Within HSE06 hybrid DFT, C incorporated on the Si sublattice adjacent to C incorporated on the N sublattice in β-Si3N4 (charge 0, spin 1/2, on the N site with 3 Si at a mean 1.73 Å, about Cs symmetry, nucleus: N with 1 C at 1.53 Å and 2 Si at 1.77 Å, 2.51 Å from the atom with the most spin, mean of 2 alike) is found to have an isotropic ¹⁴N hyperfine coupling a of 10.4 MHz, an axial ¹⁴N hyperfine coupling b (A∥ = a + 2b) of 1.66 MHz, a net spin on the atom (in its Voronoi cell) of 0.028 electrons, a net s spin on the atom (in its PAW sphere) of 0.004 electrons and a net p spin on the atom (in its PAW sphere) of 0.019 electrons.